First-principles data

Crystal & Case & Functional & Remark & Mean Br-Ga ICOHP for added bromine bonded to 1 Ga [eV] & avg. Br-Ga bond order from ICOBI, added Br on 1 Ga \\
\hline
hydroxylated β-Ga$_{2}$O$_{3}$(010) surface (5.8 terminal OH nm⁻², 5.8 bridging OH nm⁻²) after substitution of Br for 2.9 OH nm⁻² & 1.37 nm² cell & r2SCAN+rVV10 & from a provisional projection & -5.78 & 0.80 \\